Calculated properties

An O atom (neighbours Ga at 1.81 Å (which has 5 O), In at 2.06 Å (5 O), In at 2.10 Å (5 O); 2.47 Å from the defect) at interstitial H (charge -1; as H on metal; nearest metals Ga at 1.7 Å, In at 2.0 Å, Ga at 3.3 Å, In at 3.3 Å and In at 3.4 Å) in amorphous InGaO_x (In/Ga = 1/1) was studied in r2SCAN (remark: not checked against measurements; a learned potential made the glass; usually not the lowest form at this charge; without the cell's charged background, about 0.2 eV higher per unit of positive charge; with the core hole its sign may differ), where its O 1s XPS binding energy shift (initial-state approximation) referenced to the mean of all O sites in the defect-free film equals -0.78 eV and its initial-state chemical shift of the O 1s XPS binding energy from the same atom's defect-free value equals -0.61 eV.

Within r2SCAN ΔSCF on r2SCAN+rVV10 geometries, an O atom (bonded to C, and to 2 Al and Ru of the surface) of intact adsorbed acetone on bare RuAl(110) (coverage 1.00 per nm²) (remark: not checked against measurements) is found to have a core-level O 1s binding-energy shift (relative to O bonded to C in gaseous acetone, after adding the adsorbate-free surface's work function) of -1.29 eV, an initial-state part of the O 1s shift (relative to O bonded to C in gaseous acetone, after adding the adsorbate-free surface's work function) of 2.59 eV and a final-state (screening) part of the O 1s shift (relative to O bonded to C in gaseous acetone, after adding the adsorbate-free surface's work function) of -3.88 eV.

the gas-phase dissociative electron attachment e⁻ + TaH2F → TaHF + H⁻ was studied in CCSD(T)//ωB97X-D3(BJ) (remark: not checked against measurements; a ground state's spin is unsure), where its thermodynamic threshold (T = 0 K) equals 2.58 eV.

Within optB88-vdW//r2SCAN+rVV10, the reaction MoCl5 → MoCl4* + Cl* at a full inhibitor layer of CF3COOH (bound by CF3COOH → C2OF3* + O* + ½ H2; 3.9 per nm²) on pristine Mo(110) (supercell area of 1.54 nm²) (remark: not checked against measurements; from a constrained structure, not a true saddle; the inhibitors move aside, over an unknown barrier) is found to have a ΔE_TS (vs. separated reactants) of -0.59 eV.